With r²SCAN+U, we obtain for VLiSiO4 [No. 62] a modulus of rigidity of 78 GPa and a Young's modulus of 197 GPa.